DFT results

- Li3Mn8Ga5 (Pm-3m, no. 221): DFT (r2SCAN) shear modulus 43 GPa, elastic modulus 106 GPa
- double perovskite LiBa2ReO6: DFT (r2SCAN) shear modulus 49 GPa, elastic modulus 125 GPa
- half-Heusler NbCoSb (F-43m): DFT (r2SCAN) shear modulus 59 GPa, elastic modulus 157 GPa
- Mo2O5 (Cccm): r2SCAN+U shear modulus 22 GPa, elastic modulus 58 GPa
- NiMo3Te4 (P1, no. 1): r2SCAN+rVV10 shear modulus 33 GPa, elastic modulus 83 GPa
- Mg19SiN10S2 (P63/mmc): DFT (r2SCAN) shear modulus 61 GPa, elastic modulus 151 GPa
- Mg2(BO3)(OH) (Pna2_1, no. 33): r2SCAN+rVV10 shear modulus 74 GPa, elastic modulus 183 GPa
- CaPb2SnTe2Se2 (P4/mmm): r2SCAN+rVV10 shear modulus 28 GPa, elastic modulus 70 GPa
- Pr4Mn8GeSi3C4 (P4mm, no. 99): DFT (r2SCAN) shear modulus 68 GPa, elastic modulus 164 GPa
- Li4Fe4GeAs3 (P4mm): DFT (r2SCAN) shear modulus 34 GPa, elastic modulus 84 GPa
- Fe3CoAs4 (P2_1/m, no. 11): DFT (r2SCAN) shear modulus 88 GPa, elastic modulus 208 GPa
- Mn2Ga2AlSi (Pmm2, no. 25): DFT (r2SCAN) shear modulus 73 GPa, elastic modulus 166 GPa
- VBO4 (I4_1/amd, no. 141): DFT (r2SCAN) shear modulus 180 GPa, elastic modulus 445 GPa
- AlOsO4 (P-42_1m, no. 113): DFT (r2SCAN) shear modulus 120 GPa, elastic modulus 311 GPa
- FeTe (I-4m2): DFT (r2SCAN) shear modulus 14 GPa, elastic modulus 37 GPa
- Tm2Cr2O7 (I41/a): r2SCAN+U shear modulus 104 GPa, elastic modulus 270 GPa